According to rev-vdW-DF2, the reaction CH2CH(CH2)O* → CH2CH(CH)O* + H* on Mo(111) has a C-H separation at the saddle point for the dissociating bond of 1.46 Å, an imaginary frequency of the transition state (magnitude, rigid slab) of 752 cm-1, a total net Bader charge of the adsorbed species in the TS geometry of -1.77 e and a zero-point energy correction to the forward activation energy of -0.18 eV. According to HSE06-D3(BJ) on r²SCAN+rVV10 geometries, a bilayer of MoSSe (S-Mo-Se from the bottom) on MoSe2 in AbA CbC stacking (sites lettered from the bottom, anions in capitals, strained to a common lattice) (remark: not checked against measurements; sensitive to the layer spacing, which this method didn't relax) has a total energy referenced to the AbA BaB-stacked structure of 16.95 meV per unit cell. At the r²SCAN+rVV10 level, Ga(iPr)3 adsorbed on α-cristobalite SiO2(101) with 4.9 single silanols per nm² (coverage 0.61 per nm², intact) shows a sum of the net atomic Bader charges over the adsorbate of -0.01 e and a vacuum level shift upon adsorption of 0.14 eV. According to DFT (LDA), a 3-layer WS₂ nanosheet with AbA CaC AbA interlayer registry (sites lettered from the bottom, anions in capitals, doped by two symmetric gates, carriers at 300 K, atoms held fixed) (remark: not checked against measurements) has a layer-resolved hole fraction (layer 1 from the bottom, nh = 3×10¹³ cm⁻²) of 0.25, a layer-resolved hole fraction (layer 2 from the bottom, nh = 3×10¹³ cm⁻²) of 0.51, a layer-resolved hole fraction (layer 3 from the bottom, nh = 3×10¹³ cm⁻²) of 0.25, a layer-resolved hole fraction (layer 1 from the bottom, nh = 1×10¹³ cm⁻²) of 0.23, a layer-resolved hole fraction (layer 2 from the bottom, nh = 1×10¹³ cm⁻²) of 0.54 and a layer-resolved hole fraction (layer 3 from the bottom, nh = 1×10¹³ cm⁻²) of 0.23. According to LAK on r²SCAN geometries, the metal with the most spin at an O vacancy (charge +1) in amorphous phase of InGaZnO₄ (3 K/ps quench) (remark: not checked against measurements; a learned potential made the glass; the isotropic part lacks core polarization; such forms are almost never the stable ones; most sites may ionize in a larger cell) has an isotropic ¹¹⁵In hyperfine coupling (mean over 11 sites where that is In) of 3388 MHz, an isotropic hyperfine coupling constant (hfcc) of indium-115, minimum for the 11 sites in which that atom is indium of 1342 MHz, a maximum isotropic ¹¹⁵In hyperfine coupling constant among 11 sites where that atom is In of 6641 MHz, a scatter (1σ) of the isotropic ¹¹⁵In hyperfine coupling (over 11 sites where that is In) of 1501 MHz, an isotropic ¹¹⁵In hyperfine coupling (mean over the 4 sites where it's bonded to 4 O) of 3493 MHz and an isotropic ¹¹⁵In hyperfine coupling (mean over the 6 sites where it's bonded to 5 O) of 2775 MHz. At the ωB97M-V//r²SCAN+rVV10 level, tetrakis(dimethylamido)hafnium adsorbed on a full inhibitor layer of benzenethiol (bound by PhSH + OH* → C6H5S* + H2O; 4.2 per nm²), less one molecule per cell, on amorphous HfO₂ film surface with an areal OH density of 6.7/nm² (1.19 nm² cell) (remark: not checked against measurements; one patch of a glass that a learned potential made) shows an energy of molecular adsorption, with negative values meaning bound of -1.07 eV. At the r²SCAN with semicore states level, an O atom (bonded to 1 Ga and 3 Zn at 1.89 to 2.07 Å) in non-crystalline In–Ga–Zn oxide with [In]:[Ga]:[Zn] = 1:1:2 (defect-free, quenched sample 5) (remark: such values missed their lab check; a learned potential made the glass) shows a ¹⁷O quadrupole coupling constant (C_Q) of -2.89 MHz. According to DFT-HSE06, As on B's site next to interstitial H in cubic BAs (space group F-43m) (in its lowest form at each charge) (remark: a charge isn't stable at this strain; not checked against measurements) has a (0/-1) transition level above the valence band maximum under +2% biaxial (001) in-plane strain, for the lowest-energy orientation of 1.435 eV. According to transition-state theory on optB88-vdW//r²SCAN+rVV10, the reaction MoOCl4 → MoOCl3* + Cl* on bare W(110) (1.13 nm² cell, gas at 10 Pa) (remark: r2SCAN+rVV10 missed its lab check on sticking probabilities; an upper limit; no saddle was found) has a log10 of the fraction of impinging molecules that react at 250 °C of 0.0. At the PBE0-D3(BJ) level, gaseous Ir(iPr-amd)3 (iPr-amd: N,N'-diisopropylacetamidinato) shows a shortest Ir-N distance, centre to ligand of 2.080 Å, a longest Ir–N distance from central atom to ligand of 2.085 Å, an IAO net atomic charge on the central iridium atom of 0.97 e and a Q_Bader of the central Ir of 1.27 e. At the r²SCAN+rVV10 level, the reaction Cl* + H* → HCl(g) (recombinative desorption) at neighbouring atoms of two dimers in one row (Si-Cl and Si-H) on otherwise H-passivated Si(001)-(2×1) surface with the first atom dimerized with a single Sn atom (2.36 nm² cell) (remark: not checked against measurements) shows an overall reaction energy, products separated of 3.15 eV. According to DFT-PBEsol, SiC (space group #216) (in shear on (111) along [11-2], other stresses relaxed) has a shear stress (true) at 42% applied shear strain of 26.3 GPa, a shear stress (true) at 45.5% applied shear strain of 26.1 GPa and a shear stress (true) at 49% applied shear strain of 24.7 GPa. At the RPBE level, the asymmetric 27.8° grain boundary (2 -8 7)/(-10 4 1) (Σ13) in fluorite CoSi2 (remark: not checked against measurements; a lower structure may exist) shows a grain boundary energy per unit area of 1.13 J/m^2. At the ωB97X-D3(BJ) level, the entrance-channel complex of the gas-phase HfCl₄ + SiH(CH₃)₃ → HfHCl₃ + SiCl(CH₃)₃ exchange reaction (singlet) shows a Hf-Cl bond length (bond that breaks during the reaction) of 2.34 Å, a MBO of the Hf–Cl bond that breaks in the reaction of 1.09, a Si-H bond length (bond that breaks during the reaction) of 1.51 Å, a MBO of the Si–H bond that breaks in the reaction of 0.67, a Hf-H bond distance (bond that forms during the reaction) of 2.13 Å and a Hf-H MBO (bond formed on reaction) of 0.22. According to CCSD(T)//ωB97X-D3(BJ), gaseous ZnMeEt (name: ethyl(methyl)zinc) (remark: not checked against measurements) has an ionization energy (adiabatic) of 8.52 eV. According to ωB97M(2)//PBE0-D3(BJ), the gas-phase reaction W2Cl10 → 2 WCl5 (remark: not checked against measurements; spin-orbit coupling is treated only roughly; a ground state's spin is unsure) has a heat of dissociation at 298 K of 87.1 kJ/mol.